Calculated properties

ordered ScTa0.25Nb0.75P2O12S [P1] | r2SCANh | net magnetization 0.00 μB/atom
Pd23HgSb12Te12 [R3] | DFT (r2SCAN) | B0 104 GPa
Li3Ca3In8 [Immm] | r2SCAN+rVV10 | ρ 5.17 g/cc | energy above the convex hull of competing phases 64 meV per atom | cohesive energy 2.78 eV atom⁻¹ | N(EF) 0.29 per eV per atom
Hf2Zr2N3 (101) [C2/m] | r2SCAN+rVV10 | surface energy γ 2.00 J/m^2
Co2Si [Pnma], (013) surface | DFT (r2SCAN) | work function φ 4.83 eV
HfMoSi [Pnma] | r2SCAN+rVV10 | B0 201 GPa
Ga2GeO5 [Pnma] | hybrid DFT (HSE06) | calculated smallest direct gap 4.43 eV | calculated band-gap energy (incl. SOC) 4.42 eV
Sr3Ga2P4 [C2/c] | derived from HSE06, and from the study of doping limits (r2SCAN, against HSE06's band edges) | energy difference between the n-type and p-type doping limits 1.96 eV
Cs2SnSb2S6 (0001) [P-3] | DFT (r2SCAN) | surface energy γ 0.13 J/m^2
BiMn2O6 [P-31m] | hybrid DFT (HSE06) | calculated smallest direct gap 1.85 eV | ρ 6.97 g/cc | energy above the convex hull of competing phases 19 meV per atom
ZnBeO2 [I-42d] | derived from a search for surface states (r2SCAN) (remark: may differ on a face or cut of like energy) | semilocal Eg(surface)/Eg(bulk) 97 %
HfTe5 [Cmcm], scheme: MBD-FI, parts: layers | HSE06+MBD-FI (on r2SCAN+rVV10's structures) | interlayer binding energy (HSE06+MBD-FI) 13.8 meV Å⁻²
Sr15MgGe16O48 [Cm] | r2SCANh | E_form -2.42 eV atom⁻¹
Mg2TaN3 [Cmc2_1] | r2SCAN+rVV10 | ρ 5.75 g/cc | energy above the convex hull of competing phases 81 meV per atom | cohesive energy 5.69 eV atom⁻¹
ScCo3Al2 [P-3m1] | DFT (PBEsol) | net magnetization 0.00 μB/atom
In2HfS3 [P21/m] | DFT (r2SCAN) | net magnetization 0.00 μB/atom
Mg2SiSe4 [Pnma] | r2SCAN+rVV10 | B0 51 GPa
Ca6SiO8 [Fm-3m] | DFT (r2SCAN) | E_form -3.11 eV atom⁻¹
Pd16B3 (11-1) [C2/c] | RPBE | surface energy γ 1.26 J/m^2
La3Si2O7Cl3 [P2_1] | DFT (r2SCAN) | calculated band gap 4.83 eV
BaMo3Te3 [P6_3/m] | r2SCAN+rVV10 | ρ 7.39 g/cc | energy above the convex hull of competing phases 52 meV per atom | cohesive energy 4.69 eV atom⁻¹
CaZn2Sb2 [P-3m1], (10-13) surface | r2SCAN+rVV10 | surface energy γ 0.63 J/m^2
Zr2Be2Pb (210) [P4/mbm] | DFT (r2SCAN) | surface energy γ 1.65 J/m^2
rynersonite (CaTa2O6) | HSE06, of the electrons alone, at long wavelengths | n_max − n_min 0.152 | refractive index 2.059